First-principles data

When the mean spectrum of 32 random O atoms in a-InGaZnO4 at a low density of 5.24 g/cm³ (defect-free, 1 eV broadening, energy scale calibrated to ZnO's measured peak) is calculated with LAK with a full core hole on r2SCAN geometries (remark: such values missed their lab check; a learned potential made the glass), the oxygen K-edge photoabsorption onset (defined by σ reaching 0.25 Mb) is 531.88 eV, the normalized first moment of the O K-edge XAS spectrum over 528–548 eV is 538.48 eV and the O K-edge absorption peak energy (single peak) is 534.3 eV.